| Compound | Space group | Functional | Coherence fraction κC/(κP + κC) at 300 K in vdW-corrected r2SCAN [%] | Lattice thermal conductivity anisotropy ratio κ_max/κ_min at 300 K (BTE, r2SCAN) | Lowest directional κL at 300 K (r2SCAN, phonon BTE) [W m⁻¹ K⁻¹] | Mean fractional phonon linewidth ⟨Γ/ω⟩ at T = 300 K from vdW-corrected r²SCAN [%] | Orientation-averaged phonon thermal conductivity at 300 K from r²SCAN Boltzmann transport calculations [W m⁻¹ K⁻¹] |
|---|---|---|---|---|---|---|---|
| monoclinic Cu2HgSiTe2Se2 | C2, #5 | Boltzmann equation in r2SCAN+rVV10 | 5.56 | 1.45 | 1.20 | 3.2 | 1.55 |
| monoclinic Cd2Zn2Te3Se | C2, #5 | Boltzmann equation in r2SCAN+rVV10 | 1.81 | 1.07 | 4.46 | 1.6 | 4.62 |
| tetragonal ordered BeTe0.75S0.25 | P-4m2, #115 | Boltzmann equation in r2SCAN+rVV10 | 0.24 | 1.59 | 22.21 | 0.7 | 30.97 |
| Ag2InAlSe4 | I-4 | Boltzmann equation in r2SCAN+rVV10 | 23.78 | 1.23 | 0.44 | 6.0 | 0.50 |
| hexagonal Ba3(BO3)As | P63/mmc, #194 | Boltzmann equation in r2SCAN+rVV10 | 6.83 | 1.37 | 1.53 | 3.1 | 1.91 |
| SnGeTe2 | Pm | Boltzmann equation in r2SCAN+rVV10 | 3.65 | 1.41 | 2.08 | 2.4 | 2.44 |
| rhombohedral ScInS3 | R-3, #148 | Boltzmann equation in r2SCAN+rVV10 | 6.75 | 1.16 | 3.12 | 2.5 | 3.29 |
| rhombohedral Sc3InS6 | R3, #146 | Boltzmann equation in r2SCAN+rVV10 | 9.18 | 1.16 | 2.94 | 2.2 | 3.10 |